Computed values

Q: What does PBEsol give for BaAg2GeSSe3 (P1, #1) ([100] axis strained uniaxially by +1%)?
A: The energy relative to the unstrained cell is 0.307 meV/atom and the uniaxial stress, positive in tension is 0.388 GPa.

Q: What does MS2 give for CdAlSbSe (R3m, #160) (ε_biax = -1% in the (0001) plane)?
A: The energy relative to the unstrained cell is 1.955 meV/atom and the mean in-plane stress, positive in tension is -1.076 GPa.